With vdW-DF3-opt1, we obtain for WOs2Ga (P4/mmm, #123) a density of states within about 0.2 eV of the Fermi level of 0.522 states/eV per atom and a mean Fermi velocity of 5.830 10⁵ m/s.
Calculations on TiRu6Al (Pmm2, #25) with r²SCAN yield a density of states within about 0.2 eV of the Fermi level of 0.898 states/eV per atom.
With GGA-PBEsol, we obtain for CoV (Pm-3m) a density of states within about 0.2 eV of the Fermi level of 1.083 states/eV per atom, a mean Fermi velocity of 2.575 10⁵ m/s, a spin polarisation near the Fermi level of 67.52 % and a largest spin moment on one atom of 1.177 μB.
Calculations on TaIr2Al5 (I4/mmm) (on the lattice of TaCo2Al5) with GGA-PBEsol yield a density of states within about 0.2 eV of the Fermi level of 0.143 states/eV per atom, a shear modulus (Hill average) of 139.8 GPa, a Young's modulus (Hill average) of 353.6 GPa, an elastic constant C11 of 423.6 GPa, an elastic constant C12 of 183.6 GPa and an elastic constant C13 of 175.1 GPa.
Calculations on Fe2WCSn (P4/mmm, #123) (under biaxial strain of -2% in the (001) plane) with LDA yield a density of states within about 0.2 eV of the Fermi level of 1.115 states/eV per atom, a spin polarisation near the Fermi level of -49.55 % and a largest spin moment on one atom of 0.647 μB.
With rSCAN, we obtain for SrIrIn2 (Cmcm, #63) a density of states within about 0.2 eV of the Fermi level of 0.481 states/eV per atom.
With HSE, we obtain for NiAg5In4 (C2/m, #12) (under biaxial strain of +2.4% in the (001) plane) a density of states within about 0.2 eV of the Fermi level of 0.361 states/eV per atom and a mean in-plane stress, positive in tension of 1.868 GPa.
With r²SCAN, we obtain for MgIr4Ga3 (R-3m, #166) (pressure: 8 GPa) a density of states within about 0.2 eV of the Fermi level of 0.134 states/eV per atom.
Calculations on CdZn2BiSb (P-3m1, #164) (under biaxial strain of -1.5% in the (0001) plane) with AM05 yield a density of states within about 0.2 eV of the Fermi level of 0.348 states/eV per atom.
Calculations on Y4Au3Zn (P4/mmm, #123) (under biaxial strain of -1% in the (001) plane) with HSE yield a density of states within about 0.2 eV of the Fermi level of 0.463 states/eV per atom, an energy relative to the unstrained cell of 2.260 meV/atom and a mean in-plane stress, positive in tension of -1.468 GPa.
With LDA, we obtain for VNi3Si2 (P-6m2, #187) a density of states within about 0.2 eV of the Fermi level of 0.774 states/eV per atom.
Calculations on TiFePd2 (I4/mmm) with LDA yield a density of states within about 0.2 eV of the Fermi level of 0.727 states/eV per atom, a mean Fermi velocity of 3.457 10⁵ m/s, a spin polarisation near the Fermi level of -48.52 % and a largest spin moment on one atom of 2.310 μB.